Calculated properties

Crystal	Symmetry	Case	Functional	Shortest distance between the two S atoms [Å]
triclinic Nb$_{7}$B$_{6}$S	P$\bar{1}$	short dopant–dopant distance	r2SCAN	2.531
triclinic Ca$_{7}$Mg$_{2}$SN$_{5}$	P1	dopants far apart	HSE06	4.353
triclinic Li$_{3}$Tl$_{12}$S$_{2}$F$_{13}$	P1	dopants far apart	PBEsol	4.759